{"formula": "tetragonal (P42/nmc) Hf0.5Zr0.5O2 with Gd on 6.25% of the cation sites and Ta on 6.25% of the cation sites", "case": "stress-free, one quasi-random Hf14Zr14Gd2Ta2O64 cell", "xc": "r2SCAN+rVV10", "ρ [g/cm^3]": 8.448, "effective frequency of the polar phonons [cm-1]": 190}
{"formula": "wurtzite GaN co-doped with Ca (16.7% of cation sites) and Si (16.7% of cation sites)", "case": "(0001) film at -2% biaxial strain, one quasi-random Ga32Ca8Si8N48 cell", "xc": "r2SCAN+rVV10", "ρ [g/cm^3]": 5.201, "effective polar phonon frequency perpendicular to c [cm-1]": 542, "effective polar phonon frequency along c [cm-1]": 492}
{"formula": "titanium disilicide (TiSi₂)", "sg": "Fddd", "case": "randomly distributed substitutional C on Si sites, 6.2 per 100 lattice sites, or 9% of the Si sites", "xc": "PBEsol", "mass density [g/cm^3]": 4.18, "ΔV/V0 vs. the defect-free crystal with equal site count (uncertainty ≥ 0.5 percentage points) [%]": -2.8}
{"formula": "polar orthorhombic (Pca21) Hf₀.₅Zr₀.₅O₂ with In on 12.5% of the cation sites and Nb on 12.5% of the cation sites", "case": "stress-free, one quasi-random Hf12Zr12In4Nb4O64 cell", "xc": "r2SCAN+rVV10", "ρ [g/cm^3]": 7.905, "effective frequency of the polar phonons [cm-1]": 300}
{"formula": "GaN (wurtzite), Y content 16.7% of cation sites", "case": "stress-free, one quasi-random Ga40Y8N48 cell", "xc": "r2SCAN+rVV10", "ρ [g/cm^3]": 5.890, "effective polar phonon frequency perpendicular to c [cm-1]": 517, "effective polar phonon frequency along c [cm-1]": 462}
{"formula": "Co", "sg": "P63/mmc", "case": "randomly placed Si atoms on Co sites, 3.1 per 100 lattice sites, begun with parallel moments", "xc": "PBEsol", "mass density [g/cm^3]": 9.35, "ΔV/V0 vs. the defect-free crystal with equal site count (uncertainty ≥ 0.5 percentage points) [%]": -0.1}
{"formula": "tetragonal P42/nmc Hf₀.₅Zr₀.₅O₂ with N occupying 6.25% of anion sites and compensating V_O on 3.12% of O sites", "case": "stress-free, one quasi-random Hf16Zr16O58N4 cell", "xc": "r2SCAN+rVV10", "remark": "the tetragonal cell is distorted, and is tetragonal only on average", "ρ [g/cm^3]": 8.287}
{"formula": "Ta", "sg": "Im-3m", "case": "randomly placed interstitial B atoms, 6.0 per 100 lattice sites", "xc": "PBEsol", "mass density [g/cm^3]": 16.6, "ΔV/V0 vs. the defect-free crystal with equal site count (uncertainty ≥ 0.5 percentage points) [%]": 3.5}
{"formula": "Al₀.₇₅Sc₀.₂₅N (wurtzite), Y content 16.7% of cation sites", "case": "(0001) film at -3% biaxial strain, one quasi-random Al28Sc12Y8N48 cell", "xc": "r2SCAN+rVV10", "ρ [g/cm^3]": 3.859, "effective polar phonon frequency perpendicular to c [cm-1]": 577, "effective polar phonon frequency along c [cm-1]": 492}
{"formula": "amorphous form of Mo₂C", "case": "without spin", "xc": "RPBE on rescaled r2SCAN cells", "remark": "not checked against measurements; a learned potential made the glass", "ρ [g/cm^3]": 8.84}
{"formula": "monoclinic (P21/c) HfO2 with Y on 12.5% of the cation sites and compensating vacancies on 3.12% of the O sites, with the dopants filling adjacent cation planes in turn, normal to the polar phase's a axis", "case": "stress-free, Hf28Y4O62 cell", "xc": "r2SCAN+rVV10", "ρ [g/cm^3]": 9.409, "effective frequency of the polar phonons [cm-1]": 339}
{"formula": "solid Ti(hmds)2Cl2", "case": "molecular crystal, space group P212121, 4 formula units per primitive cell", "xc": "rev-vdW-DF2", "mass density [g/cm^3]": 1.231, "shortest lattice parameter [Å]": 12.163, "second-longest unit-cell edge [Å]": 13.291, "maximum cell length [Å]": 14.671}
{"formula": "Sc-doped tetragonal (P42/nmc) Hf₀.₅Zr₀.₅O₂ with Sc on 12.5% of cation sites and compensating vacancies on 3.12% of O sites", "case": "clamped to the polar phase's (111) plane at 0% biaxial strain, in its own lowest orientation, one quasi-random Hf14Zr14Sc4O62 cell", "xc": "r2SCAN+rVV10", "ρ [g/cm^3]": 7.788, "effective frequency of the polar phonons [cm-1]": 199}
{"formula": "O-deficient, Gd-doped monoclinic ZrO₂ (P21/c), 6.25% of cation sites holding Gd and 1.56% of O sites empty for charge neutrality", "case": "clamped to the polar phase's (111) plane at +3% biaxial strain, in its own lowest orientation, one quasi-random Zr30Gd2O63 cell", "xc": "r2SCAN+rVV10", "ρ [g/cm^3]": 6.034, "effective frequency of the polar phonons [cm-1]": 330}
{"formula": "dipalladium silicide (Pd₂Si)", "sg": "P6̄2m", "case": "randomly distributed substitutional Si on Pd sites, 12.2 per 100 lattice sites, or 18% of the Pd sites", "xc": "PBEsol", "remark": "the lattice partly rebuilt itself on relaxing; a cell changed shape, which a film might not allow", "mass density [g/cm^3]": 8.19, "ΔV/V0 vs. the defect-free crystal with equal site count (uncertainty ≥ 0.5 percentage points) [%]": 3.4}
{"formula": "wurtzite GaN:Ca (12.5% of cation sites) with compensating N vacancies (4.17% of N sites)", "case": "stress-free, one quasi-random Ga42Ca6N46 cell", "xc": "r2SCAN+rVV10", "ρ [g/cm^3]": 5.561}
{"formula": "polar orthorhombic (Pca21) Hf₀.₅Zr₀.₅O₂ with Al on 6.25% of the cation sites and compensating vacancies on 1.56% of the O sites", "case": "(001) film at +1% biaxial strain, one quasi-random Hf15Zr15Al2O63 cell", "xc": "r2SCAN+rVV10", "ρ [g/cm^3]": 7.867, "effective frequency of the polar phonons [cm-1]": 281}
{"formula": "t-phase ZrO₂ (P42/nmc) doped with 3.12% Nb (cation-site basis) and 1.56% N (anion-site basis)", "case": "stress-free, one quasi-random Zr31NbO63N cell", "xc": "r2SCAN+rVV10", "ρ [g/cm^3]": 6.095, "effective frequency of the polar phonons [cm-1]": 211}
{"formula": "ruthenium monosilicide (RuSi)", "sg": "Pm3̄m", "case": "random distribution of silicon vacancies, 2.8 per 100 lattice sites, or 6% of the Si sites", "xc": "PBEsol", "mass density [g/cm^3]": 8.68, "ΔV/V0 vs. the defect-free crystal with equal site count (uncertainty ≥ 0.5 percentage points) [%]": -1.4}
{"formula": "tetragonal (P42/nmc) HfO2 with N on 3.12% of the anion sites and F on 3.12% of the anion sites", "case": "stress-free, Hf32O60N2F2 cell", "xc": "r2SCAN+rVV10", "remark": "the tetragonal cell is distorted, and is tetragonal only on average", "ρ [g/cm^3]": 10.490, "effective frequency of the polar phonons [cm-1]": 257}
{"formula": "wurtzite AlN co-doped with Mg (8.33% of cation sites) and Si (8.33% of cation sites)", "case": "(0001) film at +2% biaxial strain, one quasi-random Al40Mg4Si4N48 cell", "xc": "r2SCAN+rVV10", "ρ [g/cm^3]": 3.166, "effective polar phonon frequency perpendicular to c [cm-1]": 629, "effective polar phonon frequency along c [cm-1]": 589}
{"formula": "AlN (wurtzite), Gd content 16.7% of cation sites", "case": "(0001) film at -3% biaxial strain, one quasi-random Al40Gd8N48 cell", "xc": "r2SCAN+rVV10", "ρ [g/cm^3]": 4.700, "effective polar phonon frequency perpendicular to c [cm-1]": 614, "effective polar phonon frequency along c [cm-1]": 557}
{"formula": "monoclinic HfO₂ (P21/c) containing Mo substituents at 12.5% of cation sites, with charge neutrality kept by cation vacancies at 6.25% of cation sites", "case": "stress-free, one quasi-random Hf26Mo4O64 cell", "xc": "r2SCAN+rVV10", "ρ [g/cm^3]": 9.233, "effective frequency of the polar phonons [cm-1]": 334}
{"formula": "La:ZrO₂ (polar Pca2_1, 12.5% cation substitution, adjacent cation planes ⊥ a filled in sequence, compensating vacancies on 3.12% of O sites)", "case": "stress-free, Zr28La4O62 cell", "xc": "r2SCAN+rVV10", "remark": "a more distorted form of the stress-free polar phase is lower", "ρ [g/cm^3]": 6.058, "effective frequency of the polar phonons [cm-1]": 258}